Calculated properties

Q: What does DFT (PBEsol) give for the band of the umbrella of CH3 bonded to O (2 modes per cell) at the reacting site after the step O-H* + O-Hf(OMe)3* → (O)2Hf(OMe)2* + MeOH (earlier: Hf(OMe)4 monomer binds at O-H and loses OMe as MeOH) on amorphous SiO2 with 4.1 OH per nm² (1.5 nm² cell) (remark: such values missed their lab check in r2SCAN+rVV10; one small patch, and a learned potential made the glass; the product may have lower forms)?
A: The mean harmonic wavenumber weighted by IR intensity is 1407 cm⁻¹.